Simulation summary

Within MACE-MPA-0 (machine-learned potential), RhCo3Ni (#44) is found to have a shear modulus (Hill average) of 105.1 GPa, a Young's modulus (Hill average) of 269.7 GPa, a highest zone-centre vibration of the computed cell of 222.2 cm⁻¹, an energy of mixing from RhCo4 and RhNi4 in the Immm structure of -1.502 meV/atom, a Poisson's ratio (Hill average) of 0.283 and a longitudinal speed of sound in a polycrystal of 6.036 km/s. Within GFN1-xTB (tight binding), In3AlGa2P3As3 (Cm) is found to have a shear modulus (Hill average) of 24.84 GPa, a Young's modulus (Hill average) of 65.88 GPa, a highest zone-centre vibration of the computed cell of 378.9 cm⁻¹ and an energy of mixing from InAlPAs and InGaPAs in the R3m structure of -14.80 meV/atom. cubic perovskite BaTiO3 was studied in rigid-ion Morse (force field), where its shear modulus (Hill average) equals 87.75 GPa, its Young's modulus (Hill average) equals 223.2 GPa, its elastic constant C11 equals 227.4 GPa, its elastic constant C12 equals 130.5 GPa, its elastic constant C44 equals 130.5 GPa and its Poisson's ratio (Hill average) equals 0.272. When it is measured, the Young's modulus is 120 GPa (cubic, ceramic, above Tc), the C11 is 214 GPa (cubic), the C12 is 140 GPa (cubic) and the C44 is 119 GPa (cubic). When BaTiO3 (P4mm) is measured, the shear modulus is 38 GPa (ceramic, 298 K, about 99% dense, ultrasonic) and the Poisson's ratio is 0.34 (296 K). BaCa3F4Cl4 (#107) was studied in r2SCAN, where its shear modulus (Hill average) equals 21.47 GPa, its Young's modulus (Hill average) equals 56.27 GPa, its highest zone-centre vibration of the computed cell equals 367.6 cm⁻¹, its energy of mixing from CaFCl and BaFCl in the P4/nmm structure equals 44.01 meV/atom, its Poisson's ratio (Hill average) equals 0.310 and its longitudinal speed of sound in a polycrystal equals 4.743 km/s. ZnCdO2 (P4/mmm) was studied in PBE, where its shear modulus (Hill average) equals 49.01 GPa, its Young's modulus (Hill average) equals 131.7 GPa, its energy of mixing from CdO and ZnO in the Fm-3m structure equals 98.87 meV/atom, its Poisson's ratio (Hill average) equals 0.344, its longitudinal speed of sound in a polycrystal equals 5.336 km/s and its transverse speed of sound in a polycrystal equals 2.603 km/s. Within SevenNet-l3i5 (machine-learned potential), B4P3N (P63mc) is found to have a shear modulus (Hill average) of 123.6 GPa, a Young's modulus (Hill average) of 299.9 GPa, an elastic constant C11 of 324.8 GPa, an elastic constant C12 of 104.8 GPa, an elastic constant C13 of 60.60 GPa and an elastic constant C33 of 479.7 GPa. LiSr2Ca2GaAs4 (#8) was studied in PET-OMat-S (machine-learned potential), where its shear modulus (Hill average) equals 22.47 GPa, its Young's modulus (Hill average) equals 56.25 GPa, its highest zone-centre vibration of the computed cell equals 439.1 cm⁻¹ and its energy of mixing from LiCa4GaAs4 and LiSr4GaAs4 in the Cm structure equals 15.30 meV/atom. In4GaP5 (#44) was studied in PET-OMAD-S (machine-learned potential), where its shear modulus (Hill average) equals 32.15 GPa and its Young's modulus (Hill average) equals 83.08 GPa. Within PBEsol, Cd2Hg2SSe3 (#6) (remark: doubtful) is found to have a shear modulus (Hill average) of 13.41 GPa, a Young's modulus (Hill average) of 37.12 GPa, a Poisson's ratio (Hill average) of 0.384, a longitudinal speed of sound in a polycrystal of 3.262 km/s, a transverse speed of sound in a polycrystal of 1.415 km/s and an elastic Debye temperature of 157.2 K. Ta2TiVSi8 (#8) was studied in PET-MAD-S 1.6 (machine-learned potential), where its shear modulus (Hill average) equals 87.98 GPa, its Young's modulus (Hill average) equals 220.5 GPa and its highest zone-centre vibration of the computed cell equals 483.7 cm⁻¹. Within PET-OMAD-S (machine-learned potential), HfMoN2 (#187) is found to have a shear modulus (Hill average) of 71.56 GPa, a Young's modulus (Hill average) of 195.3 GPa, an elastic constant C11 of 338.1 GPa, an elastic constant C12 of 240.0 GPa, an elastic constant C13 of 119.0 GPa and an elastic constant C33 of 533.8 GPa. Within MACE-MPA-0+D3(BJ) (machine-learned potential), Ti4Ni4Si3Ge (#215) is found to have a shear modulus (Hill average) of 74.99 GPa, a Young's modulus (Hill average) of 194.1 GPa, a highest zone-centre vibration of the computed cell of 379.2 cm⁻¹, an energy of mixing from TiNiSi and TiNiGe in the F-43m structure of -1.277 meV/atom, a Poisson's ratio (Hill average) of 0.294 and a longitudinal speed of sound in a polycrystal of 6.697 km/s.